We ran HSE06 on a substitutional Cu impurity at the Pb site (Cu(Pb)) (site 3 of 3) in Pb3Sn2S4Se [C2] (1 out of 15) (remark: doubtful: it includes the strain energy of another functional's geometry) and found that its substitution energy is 0.91 eV.
We ran r2SCAN+SOC on a substitutional vanadium impurity at the W site in W3Ru [Pm-3n] (1 out of 24) and found that its substitution energy is -0.70 eV.
When S substituting for N (site 1 of 2) in Ga5AlN2As4 [Cm] (1 in 6) is calculated with r2SCAN+D4, the substitution energy is -0.94 eV.
When a substitutional Bi impurity at the W site (Bi(W)) in WCrO4 [Cmmm] (1 out of 4) is calculated with BLYP (remark: not the ground state; doubtful: it includes the strain energy of another functional's geometry), the substitution energy is 3.47 eV.
We ran PBEsol on Ni substituting for Ag (site 2 of 3) in Ag3Cu5 [P4mm] (1 in 12) and found that its substitution energy is 0.12 eV.
When Mg substituting for Mn (site 2 of 4) in Mn13Si3 [Pm-3m] (1 in 26) is calculated with r2SCAN (remark: doubtful: the cells may be in different spin or electronic states, so their differences needn't come from the stated change), the substitution energy is 0.75 eV.
When a substitutional C impurity at the B site (C(B)) in YPt6B2 [P-31m] (1 out of 6) is calculated with r2SCAN, the substitution energy is 2.47 eV.
We ran r2SCAN on a substitutional Hf impurity at the Ti site (Hf(Ti)) in Cu3Au-type TiIr3 (1 out of 8) (remark: doubtful) and found that its substitution energy is -0.13 eV.
We ran r2SCAN on a substitutional Ti impurity at the Nb site (Ti(Nb)) (next to 2 Au and 12 Nb) in Nb3Au2 [I4/mmm] (1 out of 15) and found that its substitution energy is 0.17 eV.
When a substitutional Ga impurity at the Hg site (Ga(Hg)) in ordered Mg0.25Hg0.75Te [P-43m] (1 out of 12) is calculated with HSE06 (remark: doubtful), the substitution energy is 0.16 eV.
We ran r2SCAN+D3(BJ)-ATM on a substitutional In impurity at the Zn site (In(Zn)) (site 1 of 2) in ordered Cd0.25Zn0.75S [P-4m2] (1 out of 12) (remark: doubtful: it includes the strain energy of another functional's geometry) and found that its substitution energy is 1.80 eV.
We ran r2SCAN on a substitutional Se impurity at the O site (Se(O)) (site 3 of 5) in weberite-type Gd3TaO7 [C2221] (1 out of 28) and found that its substitution energy is 5.21 eV.
When a substitutional Ni impurity at the Zn site (Ni(Zn)) in Zr3RuZn2 [P-3m1] (1 out of 12) is calculated with PBEsol, the substitution energy is -0.23 eV.
When a substitutional Pb impurity at the In site (Pb(In)) in Mg9InSn2 [P4/mmm] (1 out of 4) is calculated with rMS-RPBEl (remark: doubtful: it includes the strain energy of another functional's geometry), the substitution energy is 0.02 eV.
We ran PET-OMat-S (machine-learned potential) on a substitutional Mo impurity at the Ti site (Mo(Ti)) (site 1 of 2) in HfTi2Cr2N5 [R3m] (1 out of 8) and found that its substitution energy is 2.92 eV.
We ran optPBE-vdW on Cd substituting for Zn (12-fold site) in BaZn6Si2 [P4/mmm] (1 in 24) (remark: doubtful: it includes the strain energy of another functional's geometry) and found that its substitution energy is 0.03 eV.
We ran LDA on Ga substituting for Hg in CsLiHgSe2 [Cmme] (1 in 6) (remark: doubtful: it includes the strain energy of another functional's geometry) and found that its substitution energy is 0.57 eV.
When a substitutional C impurity at the N site (C(N)) (next to 1 Mg and 3 Sc) in MgSc6SnN8 [P-42m] (1 out of 16) is calculated with PBEsol, the substitution energy is 4.65 eV.
We ran r2SCAN on a substitutional H impurity at the O site (H(O)) (3-fold site) in Mg3V2O8 (magnesium orthovanadate) [R-3m] (1 out of 32) and found that its substitution energy is 4.52 eV.
When a substitutional Cu impurity at the Fe site (Cu(Fe)) in WFePd6 [P4/mmm] (1 out of 4) is calculated with HSE06 (remark: doubtful: it includes the strain energy of another functional's geometry), the substitution energy is -1.22 eV.
When P substituting for Se (site 2 of 2) in Pt3Se4 [R-3m] (1 in 16) is calculated with PET-MAD-S 1.6 (machine-learned potential) (remark: doubtful: it includes the strain energy of another functional's geometry), the substitution energy is 0.02 eV.
We ran PBEsol on a substitutional I impurity at the S site (I(S)) (site 2 of 3) in wurtz-stannite copper zinc silicon sulfide (1 out of 16) and found that its substitution energy is 2.63 eV.
We ran r2SCAN on a substitutional Sn impurity at the Mg site (Sn(Mg)) in Ba2MgRuO6 [Fm-3m] (1 out of 4) (remark: not the ground state; doubtful) and found that its substitution energy is 0.73 eV.
When a substitutional Hg impurity at the Zn site (Hg(Zn)) in Zr2Cu2Zn [P4/mbm] (1 out of 6) is calculated with HSE06, the substitution energy is -0.31 eV.
When a substitutional Fe impurity at the Ga site (Fe(Ga)) (next to 6 Ga and 6 Ti) in Ti3TaGa2N2 [P3m1] (1 out of 8) is calculated with r2SCAN, the substitution energy is 1.35 eV.
We ran HSE06 on a substitutional Ga impurity at the Si site (Ga(Si)) in Heusler MnCo2Si [Fm-3m] (1 out of 8) (remark: doubtful: it includes the strain energy of another functional's geometry) and found that its substitution energy is 1.35 eV.
We ran PET-OMat-S (machine-learned potential) on a substitutional Mo impurity at the vanadium site (Mo(V)) in VCrB2 [Amm2] (1 out of 7) and found that its substitution energy is 0.89 eV.
We ran LDA on a substitutional Si impurity at the Sb site (Si(Sb)) (3-fold site) in stibnite antimony trisulfide [Pnma] (1 out of 16) (remark: doubtful: it includes the strain energy of another functional's geometry) and found that its substitution energy is 0.46 eV.
We ran WC on a substitutional Mg impurity at the Si site (Mg(Si)) in ZrSiO4 (zirconium silicate) [I41/amd] (1 out of 6) (remark: doubtful: it includes the strain energy of another functional's geometry) and found that its substitution energy is 7.11 eV.
We ran PBEsol+D3(BJ) on Si substituting for In (site 2 of 2) in In2Al3BAs6 [Cm] (1 in 6) (remark: doubtful: it includes the strain energy of another functional's geometry) and found that its substitution energy is 0.61 eV.
We ran PBEsol on a substitutional Sn impurity at the Co site (Sn(Co)) in L21 FeCo2Ge (1 out of 16) and found that its substitution energy is 3.44 eV.
When a substitutional Zr impurity at the Nb site (Zr(Nb)) (4-fold site) in NaNb3O8 (sodium triniobate) [Pmmn] (1 out of 12) is calculated with MACE-MPA-0+D3(BJ) (machine-learned potential), the substitution energy is -0.88 eV.